Computed values

formula & symmetry & case & method & result \\
\hline
La2WMoC3 & Cm & - & DFT-PBEsol & near-Fermi-level density of states (DOS, window half-width ≈ 0.4 eV) 0.479 states/eV per atom \\
PuPt$_{5}$ & Cm & iron at the platinum position (site 3 of 3), 1-in-30 replacement & DFT-PBEsol & near-Fermi-level density of states (DOS, window half-width ≈ 0.4 eV) 1.688 states/eV per atom; spin polarization near E$_{F}$ -0.21 %; total spin magnetic moment of the cell 3.258 μB; largest local spin magnetic moment μ$_{spin}$ 4.424 μB \\
Ni2In2Bi & P3m1 & Pb substituting for Bi, 1 in 6 & DFT-HSE06 & near-Fermi-level density of states (DOS, window half-width ≈ 0.4 eV) 0.360 states/eV per atom \\
TaSn3S7Se & P3m1 & Sb substituting for Ta, 1 in 4 & TM & near-Fermi-level density of states (DOS, window half-width ≈ 0.4 eV) 0.150 states/eV per atom \\
CaZn$_{11}$ & I4$_{1}$/amd & gallium at the zinc position (site 3 of 3), 1-in-22 replacement & DFT-PBEsol & near-Fermi-level density of states (DOS, window half-width ≈ 0.4 eV) 0.211 states/eV per atom \\
1T-NbSe$_{2}$ & - & - & HSEsol & near-Fermi-level density of states (DOS, window half-width ≈ 0.4 eV) 0.461 states/eV per atom \\
Mg$_{5}$Pt$_{2}$ & P-1 & neutral magnesium monovacancy (next to 5 Mg and 3 Pt), 28-atom supercell & DFT-HSE06 & near-Fermi-level density of states (DOS, window half-width ≈ 0.4 eV) 0.309 states/eV per atom \\
Cu3AsS4 & P-43m & Mo substituting for Cu, 1 in 12 & DFT (LDA) & near-Fermi-level density of states (DOS, window half-width ≈ 0.4 eV) 0.353 states/eV per atom \\
AgGeSiP$_{3}$ & P1 & - & optPBE-vdW & near-Fermi-level density of states (DOS, window half-width ≈ 0.4 eV) 0.148 states/eV per atom \\
K$_{3}$WS$_{4}$ & I-43m & - & r²SCAN-L & near-Fermi-level density of states (DOS, window half-width ≈ 0.4 eV) 0.564 states/eV per atom \\
CoAg$_{2}$CuSn$_{4}$ & P2/m & - & DFT (LDA) & near-Fermi-level density of states (DOS, window half-width ≈ 0.4 eV) 0.530 states/eV per atom \\
HfZr$_{2}$V$_{2}$N$_{5}$ & R-3m & neutral nitrogen monovacancy (next to 6 Zr), 40-atom supercell & DFT-r2SCAN & near-Fermi-level density of states (DOS, window half-width ≈ 0.4 eV) 0.518 states/eV per atom; spin polarization near E$_{F}$ 52.61 %; total spin magnetic moment of the cell 14.99 μB; largest local spin magnetic moment μ$_{spin}$ 1.656 μB \\